vdW-DF predicts that Lu2V3O8 in C2/m has a total magnetic moment per atom of 0.38 μB/atom.
r2SCAN predicts that LaRuSbO6 in P312 has a total magnetic moment per atom of 0.22 μB/atom.